Simulation summary

Meep, on r²SCAN gives InTe (Pm-3m) a WGP ER (λ = 193 nm) of 11.8 dB and a WGP transmittance at 193 nm of 28 %.
r²SCAN+rVV10 gives Nd2MgSb4 (P-4m2) a D_calc of 6.46 g cm⁻³, an energy relative to the most stable decomposition products of 27 meV per atom and a D(EF) of 0.25 per eV per atom.
rev-vdW-DF2 gives alpha-samarium a heat of formation of 0.00 eV per atom.
r2SCAN meta-GGA gives orthorhombic VSr3O6 (Cmc21) a volume per atom of 16.7 Å³/atom.
r²SCAN+DMFT at 600 K with a fixed double counting predicts that orthorhombic CoMnSi (Pnma) has a daylight transmittance of a 10 nm film of the metal from dynamical mean-field theory of 28 %, an Eg from paramagnetic DMFT optics of 0.0 eV, a DMFT optical spectral weight below 0.5 eV relative to band theory of 96 %, a DMFT absorption coefficient at 5000 nm of 22.0 per μm, a R(5000 nm) from DMFT of 80 % and a DMFT solar absorptance of a flat surface of 45.1 %.
Boltzmann equation in r²SCAN gives orthorhombic Zr2MgO5 (Cmcm) a fraction of the phonon thermal conductivity carried by interband tunneling at 600 K (r2SCAN BTE) of 14.83 %, a ratio of maximum to minimum directional lattice thermal conductivity at 600 K from the Boltzmann transport equation with the r2SCAN functional of 1.27, a lowest directional κL at 600 K (r2SCAN, phonon BTE) of 4.01 W m-1 K-1, a mean fractional phonon linewidth at T = 600 K from r²SCAN Boltzmann transport calculations of 6.23 % and an average κL (r2SCAN, 600 K) of 4.64 W m-1 K-1.
r2SCAN meta-GGA predicts that TiMo4 (I4/m) has a volume per atom of 15.6 Å³/atom.
r2SCAN meta-GGA gives a (10-12)-oriented surface of hexagonal Ba3BO3As (P63/mmc) (remark: may be polar) a surface energy of 1.10 J m-2.